Simulation summary

formula  symmetry  functional  result
triclinic CsF7HI  P-1, #2  at 0 K, the Pockels tensor  largest clamped Pockels coefficient r 0.00 pm/V; largest clamped n³r over the permittivity along the field 0.00 pm/V; clamped n³r in the best direction 0.0 pm/V
cubic H6IrKPb  F-43m, #216  at 0 K, r²SCAN  largest clamped Pockels coefficient r 45.47 pm/V; largest clamped n³r over the permittivity along the field 16.77 pm/V; clamped n³r in the best direction 500.6 pm/V
hexagonal AsNaSr  P-62m, #189  at 0 K, r²SCAN+rVV10  largest clamped Pockels coefficient r 2.26 pm/V; largest clamped n³r 44.6 pm/V; clamped n³r over the permittivity along the field in the best direction 2.92 pm/V
orthorhombic GeI4Li2  Pnma, #62  at 0 K, the Pockels tensor  largest clamped Pockels coefficient r 0.00 pm/V; clamped n³r over the permittivity along the field in the best direction 0.00 pm/V; largest clamped n³r 0.00 pm/V
B3 MgTe  -  at 0 K, r²SCAN  largest clamped Pockels coefficient r 1.59 pm/V; largest clamped n³r 17.6 pm/V; clamped n³r over the permittivity along the field in the best direction 2.42 pm/V
hexagonal BF3Mg3O3  P63/m, #176  at 0 K, the Pockels tensor  largest clamped Pockels coefficient r 0.00 pm/V; largest clamped n³r over the permittivity along the field 0.00 pm/V; clamped n³r in the best direction 0.0 pm/V
tetragonal S2Si  I-42d, #122  at 0 K, PBEsol  largest clamped Pockels coefficient r 3.16 pm/V; largest clamped n³r 40.9 pm/V; largest clamped n³r over the permittivity along the field 5.26 pm/V
cubic K3S4Sb  I-43m, #217  at 0 K, r²SCAN+rVV10  largest clamped Pockels coefficient r 3.01 pm/V; clamped n³r in the best direction 22.4 pm/V; largest clamped n³r over the permittivity along the field 3.04 pm/V